{"compound": "ScNiC2", "system": "(100) surface slab, about 8 Å thick, with iron in place of the outermost nickel", "method": "HISS", "density of states within about 0.2 eV of the Fermi level [states/eV per atom]": 0.269, "spin polarisation near the Fermi level [%]": -36.98, "largest spin moment on one atom [μB]": 2.854}
{"compound": "Zr2Ti3RuN6", "space_group": "C2/m", "system": "(010) surface, 9.2 Å film", "method": "HSE", "density of states within about 0.2 eV of the Fermi level [states/eV per atom]": 0.312}
{"compound": "ordered PbHgSe1.75S0.25", "space_group": "P3m1", "method": "GGA-PBEsol", "mean electron effective mass [m_e]": 0.12}
{"compound": "Ta3W3Mo", "space_group": "R3m", "system": "(11-20)-oriented surface, 4.5 Å slab", "method": "r²SCAN", "work function [eV]": 4.6}
{"compound": "Nb8As3P5", "space_group": "Amm2", "system": "Si substituting for P (site 4 of 4), 1 in 10", "method": "GGA-PBEsol", "substitution energy [eV]": 1.6}
{"compound": "Mo6MnTe6", "space_group": "C2/m", "system": "neutral oxygen interstitial defect, calculated in a cell of 26 atoms", "method": "GGA-PBEsol", "remark": "not the ground state", "density of states within about 0.4 eV of the Fermi level [states/eV per atom]": 0.243, "spin polarisation near the Fermi level [%]": -27.27, "net spin moment of the cell [μB]": 9.549, "largest spin moment on one atom [μB]": 4.547}
{"compound": "corundum-type In2S3", "method": "HSE", "calculated widest gap near the Fermi level [eV]": 1.470, "calculated gap between filled and empty levels [eV]": 1.470, "experiment": "In2S3 (β, I41/amd): band gap = 2.0 eV"}
{"compound": "Cr2Ir3B5", "space_group": "Imm2", "system": "neutral vacancy on the iridium sublattice (4-fold site), calculated in a cell of 50 atoms", "method": "HISS", "density of states within about 0.4 eV of the Fermi level [states/eV per atom]": 0.323}